First-principles data

Q: What does LAK on r2SCAN geometries give for a Ga atom (bonded to 4 O; 3.81 Å from the defect) at an O vacancy with one H 2.2 Å away (charge -1; as H on metal; the missing O was bonded to 2 In and 1 Zn; the metals nearest to the vacant site are Zn at 1.7 Å, In at 2.0 Å, In at 2.4 Å, Zn at 2.9 Å and Ga at 3.5 Å) in amorphous multicomponent oxide with In, Ga and Zn cations in a mole ratio of 2:1:2 (remark: such values missed their lab check; a learned potential made the glass; metals trap two of the electrons, and in HSE06 such forms are almost never as stable as charge +1)?
A: The quadrupole coupling C_Q of ⁷¹Ga is -13.7 MHz.

Q: What does r²SCAN give for a Ga atom (bonded to 4 O; 2.76 Å from the defect) at an O vacancy holding one H (charge +1; as H on metal; the missing O was bonded to 3 Ga; nearest metals Ga at 1.8 Å, Ga at 1.9 Å, Ga at 2.8 Å, Ga at 3.5 Å and Ga at 3.7 Å) in Ga-Zn-O in the amorphous phase (Ga:Zn at. ratio 2:1) (remark: such values missed their lab check; a learned potential made the glass; includes a lasting rearrangement of the glass)?
A: The quadrupole coupling C_Q of ⁷¹Ga is 14.4 MHz and the field-gradient asymmetry η is 0.51.

Q: What does r²SCAN give for a Ga atom (bonded to 4 O; 2.60 Å from the defect) at interstitial H (charge -1; as a hydroxyl; nearest metals In at 2.5 Å, Ga at 2.6 Å, In at 2.6 Å, In at 2.7 Å and In at 3.3 Å) in In-Ga-O in the amorphous phase (In:Ga at. ratio 2:1) (remark: such values missed their lab check; a learned potential made the glass; metals trap two of the electrons, and in HSE06 such forms are almost never as stable as charge +1)?
A: The quadrupole coupling C_Q of ⁷¹Ga is 15.3 MHz and the field-gradient asymmetry η is 0.29.

Task: estimate the r²SCAN result for a Ga atom (bonded to 4 O at 1.81 to 1.93 Å) in Ga-Zn-O in the amorphous phase (Ga:Zn at. ratio 1:5) (pristine structure from quench run 3) (remark: such values missed their lab check; a learned potential made the glass).
Answer: quadrupole coupling C_Q of ⁷¹Ga -19.7 MHz and field-gradient asymmetry η 0.79